Calculations on molybdenum interstitial in amorphous GeSe (defect charge +1, energetically preferred site of each cell, arithmetic mean over cells) with r²SCAN (remark: this method missed its lab check; a learned potential made the glass) yield a first-neighbour distance of the Mo atom of 2.50 Å.
Calculations on molybdenum interstitial in amorphous ZrO2 (defect charge +2, energetically preferred site of each cell, arithmetic mean over cells) with r²SCAN (remark: this method missed its lab check; a learned potential made the glass; charge or spin leaves the guest in some cells) yield a first-neighbour distance of the Mo atom of 2.04 Å.
Calculations on molybdenum interstitial in amorphous Y2O3 (defect charge +6, energetically preferred site of each cell, arithmetic mean over cells) with r²SCAN (remark: this method missed its lab check; a learned potential made the glass) yield a first-neighbour distance of the Mo atom of 1.81 Å.